First-principles data

triclinic K2Ru(OH)6 (P-1, No. 2) by HSE06 => calculated minimum vertical gap between the valence and conduction bands 2.49 eV
monoclinic TiNi4Ge (C2/m, No. 12) by r2SCAN => imaginary part of the interband dielectric function at 0.5 eV 60, imaginary part of the interband dielectric function at 0.75 eV 46, imaginary part of the interband dielectric function at 1 eV 35, imaginary part of the interband dielectric function at 1.25 eV 28, imaginary part of the interband dielectric function at 1.5 eV 22, imaginary part of the interband dielectric function at 2 eV 21
tetragonal Sr2Pt4Zn3Si (P-4m2, No. 115) by r2SCAN => width of the hyperbolic region 0.00 eV, average interband ε₂ between 800 and 2500 nm 38
monoclinic C16H16ClNO3 (P2_1, No. 4) by r2SCAN+rVV10 => principal component of the electric field gradient at the nitrogen site -9.16 ×10²¹ V/m², quadrupole asymmetry parameter for nitrogen 0.18, magnitude of e²qQ/h at the N site 4.53 MHz, highest nuclear quadrupole resonance frequency of nitrogen 3.60 MHz, principal component of the electric field gradient at the chlorine site 34.4 ×10²¹ V/m², quadrupole asymmetry parameter for chlorine 0.13
monoclinic TmAc2ScS6 (P2_1/c, No. 14) by r2SCAN shifted to the HSE06 gap => refractive index n (λ → ∞) 2.44, ion-clamped dielectric constant 5.96, index of refraction at 589 nm 2.58, birefringence in the long-wavelength limit 0.025, optical anisotropy Δn (589 nm) 0.033, reciprocal dispersive power 13
Fe4Ni3Pd (Pmma) by r2SCAN => net spin moment 1.76 μB per atom
monoclinic KSeH (P2_1/m, No. 11) by r2SCAN+rVV10 => mean atoms-in-molecules (AIM) charge on K 0.81 e, mean atoms-in-molecules (AIM) charge on H -0.14 e, mean atoms-in-molecules (AIM) charge on Se -0.67 e
triclinic Tl2SbCl3F2 (P-1, No. 2) by r2SCAN+rVV10 => enthalpy of formation -1.63 eV/atom
orthorhombic Rb2KCrOF5 (Fmm2, No. 42) by r2SCAN+U => μ0M 0.14 T
C4H4N4Cl2 (P21/c) by r2SCAN+rVV10 => enthalpy of formation -0.15 eV/atom
LiInO2 (I41/amd) by r2SCAN => modulus of rigidity (G) 61.4 GPa, modulus of elasticity in tension 155 GPa, Poisson's ratio σ 0.26, density 5.86 g cm⁻³, hydrostatic bulk modulus 92.3 GPa, AU 1.4
tetragonal Hf4N5 (I4/m, No. 87) by r2SCAN => volume-specific absorption cross-section σ_abs/V of a small sphere in H₂O (400–700 nm) 6.4 μm²/μm³, volume-specific absorption cross-section σ_abs/V of a small sphere in H₂O (700–1350 nm) 21 μm²/μm³